Calculated properties

Formula	Functional	Dipole moment [D]	HOMO energy [eV]	Calculated HOMO-LUMO gap [eV]	Zero-point energy [kJ/mol]	Standard entropy at 298 K [J/(mol K)]	Harmonic wavenumber of the strongest infrared band [cm-1]
gaseous TeH(SMe)	PBE0-D3(BJ)	1.47	-6.56	5.02	119.6	324	2099